First-principles data

We ran HSE06 on monoclinic TaTiNbW4Cr (Cm) (remark: doubtful: it includes the strain energy of another functional's geometry) and found that its energy of mixing from TaNb2W4Cr and TaTi2W4Cr in the R-3m structure is -1.715 meV/atom.